First-principles data

| Crystal | Symmetry | Theory | Bulk modulus [GPa] |
|---|---|---|---|
| Be₃Ca₂SiAs₂ | #194 | r²SCAN | 71 |
| MoZrSi | #62 | r²SCAN | 187 |